First-principles data

the reaction (CH3)2NNH2* → N(CH3)2* + NH2* on Ru(0001) precovered with 2.0 CH2CHCHCH2 per nm², 1.02 nm² cell by RPBE//rev-vdW-DF2 -> ΔEa,app (covered − clean), with gas-phase reference states 0.67 eV
N2O* → NO* + N* on Rh(111) precovered with 9.9 O/nm², 1.01 nm² cell by optB88-vdW//rev-vdW-DF2 (remark: the same calculation in rev-vdW-DF2 missed its lab check on clean surfaces' barriers; the barrier may be far too high, as the path may not begin at the reactant's lowest pose; the layer rearranges into a higher form than its reference, and a lower one may exist; the search may have missed a lower arrangement of the layer; the saddle is mainly another motion than the bond's breaking; it binds differently on the clean surface) -> ΔEa,app (covered − clean), with gas-phase reference states 1.61 eV
the reaction CH3CH2OH* → CH3CH2O* + H* on Mo(110) precovered with 1.1 PhMe per nm², 1.75 nm² cell by optB88-vdW//rev-vdW-DF2 (remark: the same calculation in rev-vdW-DF2 missed its lab check on clean surfaces' barriers; the clean surface's cell may differ in width) -> ΔEa,app (covered − clean), with gas-phase reference states 0.04 eV
reaction IrCp(CO)2* → IrCp(CO)* + CO* on Ir(111) precovered with 5.6 NH per nm², 1.61 nm² cell by optB88-vdW//rev-vdW-DF2 (remark: the same calculation in rev-vdW-DF2 missed its lab check on clean surfaces' barriers; the layer has a lower arrangement that the search missed; counts from the reactant's rearranged layer; the top may be too high, as its layer is in a higher form than the reactant's; the search may have missed a lower arrangement of the layer; it binds differently on the clean surface) -> ΔEa,app (covered − clean), with gas-phase reference states 1.36 eV